A Cl atom (in Cl5Si2; bonded to Si; one of 3 alike) of the adsorbed product of the step O-H* + Si2Cl6 → O-Si(SiCl3)Cl2* + HCl (SiCl3 = trichlorosilyl) on monoclinic HfO2(-111) hydroxylated to 2.3 bridged and 2.3 terminal OH groups/nm² (adsorbate coverage of 0.76 per nm²) was studied in HSE06 ΔSCF on r2SCAN+rVV10 geometries (remark: its lab check passed, but had no case like this; the product may have lower forms), where its core-level Cl 2p3/2 binding energy (from the vacuum level of the adsorbate-free surface, calibrated to one measured line) equals 204.34 eV.